formula & space group & functional & result \\
\hline
Au3 In1 La2 & Fmmm & r2SCAN & intraband plasma frequency 3.76 eV; rms band velocity at the Fermi level 4.43 ×10⁵ m/s; ρ_0λ product 17.3 ×10⁻¹⁶ Ω m²; minimum plasma frequency 3.63 eV; plasma frequency along the direction where it is highest 3.84 eV; resistivity–mean free path product along the best axis 15.7 ×10⁻¹⁶ Ω m² \\
F7 Na1 Ni2 Rb2 & I4/mmm & r²SCAN+U & hole effective mass m_h* in the (001) plane 40 mₑ \\
K2 O6 Se2 Zn1 & R-3m & r2SCAN & formation energy per atom -1.4 eV per atom \\
CrO(AsO4) & P21/c & HSE06 & theoretical smallest direct band-gap energy E_g,dir 3.10 eV \\
Nb3 V1 & Cmcm & r2SCAN & average atomic basin volume of niobium from Bader analysis 18.1 Å^3; average atomic basin volume of vanadium from Bader analysis 14.4 Å^3 \\
MnTa2Se5 & Cmcm & r²SCAN+rVV10 & magnetic moment per atom 0.4 Bohr magnetons per atom \\
Ac1 Ga1 Se2 & P21/m & r²SCAN+rVV10 & effective hole mass along a direction tilted 2° from the normal to the a–b plane 0.55 mₑ; effective hole mass parallel to b 0.80 mₑ; hole mass 2° off the a-axis 0.91 mₑ \\
F6 Ti1 Zr1 & R-3m & r²SCAN+U shifted to the HSE06 gap & refractive index in the long-wavelength limit 1.64; electronic contribution to the dielectric constant 2.69; 589 nm refractive index 3.02; direct absorption onset at α = 1 μm⁻¹ 1.99 eV; theoretical onset–gap separation (E_onset − E_gap) 0.13 eV; direct absorption onset at α = 10 μm⁻¹ 2.08 eV \\
Ga1 O11 V3 Zn2 & P-1 & r2SCAN & bulk-to-shear modulus ratio 3.28; speed of sound (longitudinal) 6.70 km/s; transverse sound velocity 3.12 km/s; average speed of sound 3.51 km/s; Debye temperature (Θ_D) 457 K; κ_min 1.4 W/m·K \\
O4 Pb1 Rb4 & P-1 & r2SCAN & principal EFG component V_zz at the Pb site -7.36 ×10²¹ V/m²; lead electric field gradient (EFG) asymmetry parameter 0.67 \\
Mg2 O4 Tc1 & Imm2 & r2SCAN & splitting between the top valence band and the next same-spin band 0.24 eV \\
Ag2 Ga2 S1 Te3 & C2 & r²SCAN+rVV10 & effective hole mass along a direction tilted 30° from the normal to the a–b plane 0.23 mₑ; effective hole mass parallel to b 0.62 mₑ; hole mass 30° off the a-axis 1.2 mₑ \\